First-principles data

## BH2F on Rh(100)
detailed balance with unit sticking on rev-vdW-DF2 results
remark: this method missed its lab check on binding energies; some starts fell apart, so it may be short-lived
log10 of the desorption rate constant in s⁻¹ (200 °C): 12.9
log10 of the desorption rate constant in s⁻¹ (300 °C): 12.9
log10 of the desorption rate constant in s⁻¹ (400 °C): 12.8

## SiCl2 adsorbed on Si-terminated HfSi(210) (axes b < c < a)
detailed balance with unit sticking on r²SCAN+rVV10//rev-vdW-DF2 results
remark: the same calculation in rev-vdW-DF2 missed its lab check on binding energies
log10 of the desorption rate constant in s⁻¹ (200 °C): -12.6
log10 of the desorption rate constant in s⁻¹ (300 °C): -7.5
log10 of the desorption rate constant in s⁻¹ (400 °C): -4.0

## Al(C2H5)2Cp adsorbed on Al-terminated NiAl(100)
detailed balance with unit sticking on rev-vdW-DF2 results
remark: this method missed its lab check on binding energies; an adsorbate's ring lies on the surface, and has nearly left its metal
log10 of the desorption rate constant in s⁻¹ (200 °C): -11.0
log10 of the desorption rate constant in s⁻¹ (300 °C): -5.5
log10 of the desorption rate constant in s⁻¹ (400 °C): -1.7